Computed values

[PBE+D3(BJ)] Ta2ZnS4 (P-3m1), isolated sheet, layer number N = 1: E_form = -0.93 eV/atom
[PET-OMat-S+D3(BJ) (machine-learned potential)] Y2ScIn3N6 (C2): E_form = -0.92 eV/atom
[PBE+D3] Ga2TeSe (P3m1), isolated sheet, layer number N = 1 (remark: doubtful: it includes the strain energy of another functional's geometry): E_form = -0.39 eV/atom
[DFT-PBE] GaFe3O6 (R3) (remark: doubtful: it includes the strain energy of another functional's geometry): E_form = -1.24 eV/atom
[rev-vdW-DF2] β-GaTe, isolated sheet, layer number N = 1: E_form = -0.27 eV/atom
[DFT-PBE] ScHf4N5 (I4/m): E_form = -1.81 eV/atom
[DFT-PBEsol] YScAlInN4 (Pmm2): E_form = -1.18 eV/atom
[DFT (LDA)] CoAuIn2 (Cmmm) (remark: doubtful: it includes the strain energy of another functional's geometry): E_form = 0.01 eV/atom